DFT results

crystal & method & remark & result \\
\hline
Fm-3m Ag(100) on Im-3m W(100), fit 2 & r2SCAN+rVV10 & - & work of separation W$_{sep}$ 2.74 J/m²; shortest distance across the interface 2.70 Å; contact potential difference (CPD) -0.142 eV \\
film of cubic TaN(100) on cubic ScPtSb(110), coincidence cell 2 & r2SCAN+rVV10 & this method failed a lab check: work of separation & work of separation W$_{sep}$ 1.97 J/m² \\
Fm-3m Co2MnSi(110) on P21/c Pb2O3(100) & r2SCAN+rVV10 & this method failed a lab check: work of separation & work of separation W$_{sep}$ 2.32 J/m² \\
film of rhombohedral IrF$_3$(10$\bar{1}$4) on cubic Ca$_3$BiN(110), coincidence cell 2 & r2SCAN+rVV10 & - & work of separation W$_{sep}$ 2.78 J/m²; shortest distance across the interface 2.17 Å; interface dipole Δ 5.24 eV \\
film of hexagonal MoS$_2$(0001) on rhombohedral ZnPdF$_6$(0001), coincidence cell 2 & r2SCAN+rVV10 & - & work of separation W$_{sep}$ 0.412 J/m²; shortest distance across the interface 2.90 Å; interface dipole Δ -2.56 eV \\
film of cubic LaS(100) on hexagonal NbN(10$\bar{1}$0) & r2SCAN+rVV10 & - & work of separation W$_{sep}$ 2.05 J/m²; shortest distance across the interface 2.72 Å; contact potential difference (CPD) -3.46 eV \\
film of orthorhombic Ca$_3$GeO(121) on tetragonal SnO$_2$(110) & r2SCAN+rVV10 & - & work of separation W$_{sep}$ 1.88 J/m²; shortest distance across the interface 2.29 Å; interface dipole Δ -3.58 eV \\
film of rock-salt ErAs(100) on rutile RuO$_2$(110) & r2SCAN+rVV10 & - & work of separation W$_{sep}$ 1.62 J/m²; shortest distance across the interface 2.11 Å; contact potential difference (CPD) -1.40 eV \\
film of thortveitite-type In$_2$Si$_2$O$_7$(110) on monoclinic ZrO$_2$(110) & r2SCAN+rVV10 & - & work of separation W$_{sep}$ 1.82 J/m²; shortest distance across the interface 2.09 Å; interface dipole Δ 1.13 eV \\
film of tetragonal WSi$_2$(110) on fluorite-type PrH$_2$(111) & r2SCAN+rVV10 & - & work of separation W$_{sep}$ 2.33 J/m²; shortest distance across the interface 1.77 Å; contact potential difference (CPD) 1.43 eV \\
film of rhombohedral RbTmO$_2$(0001) on tetragonal GeO$_2$(100), coincidence cell 2 & r2SCAN+rVV10 & - & work of separation W$_{sep}$ 0.512 J/m²; shortest distance across the interface 3.02 Å; interface dipole Δ -4.24 eV \\
Cmcm CsCuO(100) on P4/nmm NaMgAs(001) & r2SCAN+rVV10 & - & work of separation W$_{sep}$ 0.531 J/m²; shortest distance across the interface 2.32 Å; interface dipole Δ -0.554 eV \\
film of cubic PbSe(111) on tetragonal TeO$_2$(110) & r2SCAN+rVV10 & - & work of separation W$_{sep}$ 0.746 J/m²; shortest distance across the interface 2.30 Å; interface dipole Δ 0.286 eV \\
film of tetragonal Ba$_2$ZnN$_2$(001) on cubic InP(100) & r2SCAN+rVV10 & - & work of separation W$_{sep}$ 1.33 J/m²; shortest distance across the interface 2.13 Å; interface dipole Δ -2.84 eV \\
film of tetragonal Ti$_5$Si$_4$(001) on trirutile MgTa$_2$O$_6$(100) & r2SCAN+rVV10 & this method failed a lab check: work of separation & work of separation W$_{sep}$ 1.95 J/m² \\
film of cubic LiBr(110) on tetragonal CuGaS$_2$(103), coincidence cell 4 & r2SCAN+rVV10 & - & work of separation W$_{sep}$ 0.491 J/m²; shortest distance across the interface 2.37 Å; interface dipole Δ -1.94 eV \\
film of fcc Pt(111) on rhombohedral As(0001), coincidence cell 2 & r2SCAN+rVV10 & - & work of separation W$_{sep}$ 2.02 J/m²; shortest distance across the interface 2.36 Å; contact potential difference (CPD) 1.43 eV \\
film of tetragonal BaTiO$_3$(100) on hexagonal MoSe$_2$(0001) & r2SCAN+rVV10 & - & work of separation W$_{sep}$ 0.518 J/m²; shortest distance across the interface 3.01 Å \\
film of cubic MgAu(111) on monoclinic LaNbO$_4$(22$\bar{1}$) & r2SCAN+rVV10 & this method failed a lab check: work of separation & work of separation W$_{sep}$ 1.06 J/m² \\
Pn-3m Cu2O(110) on Fm-3m PbS(110), fit 2 & r2SCAN+rVV10 & - & work of separation W$_{sep}$ 0.941 J/m²; shortest distance across the interface 2.10 Å; interface dipole Δ 0.144 eV \\
film of tetragonal Ca$_4$As$_2$O(001) on tetragonal SnO$_2$(100) & r2SCAN+rVV10 & - & work of separation W$_{sep}$ 0.984 J/m²; shortest distance across the interface 2.27 Å; interface dipole Δ -1.94 eV \\
film of cubic Cu$_3$VS$_4$(110) on zinc-blende AlSb(110) & r2SCAN+rVV10 & - & work of separation W$_{sep}$ 0.797 J/m²; shortest distance across the interface 2.34 Å; interface dipole Δ -0.615 eV \\
Pm-3m SrTiO3(100) on Pnma Sb2Se3(100) & r2SCAN+rVV10 & - & work of separation W$_{sep}$ 0.394 J/m²; shortest distance across the interface 2.68 Å; interface dipole Δ 0.269 eV \\
film of tetragonal Ba$_3$In$_2$O$_6$(001) on tetragonal AlInP$_2$(100) [zincblende (110)], coincidence cell 3 & r2SCAN+rVV10 & - & work of separation W$_{sep}$ 0.994 J/m²; shortest distance across the interface 1.79 Å; interface dipole Δ -2.85 eV \\